[LDA (VWN)] MoCu2Al in P63/mmc: net magnetization = 0.03 μB/atom
[vdW-DF-cx] K3H2F in I4/mmm: cell volume per atom = 21.4 Å^3/atom